Q: What does GGA-PBEsol give for AuGeBi (space group P3m1)?
A: The elastic constant C44 is 20.77 GPa.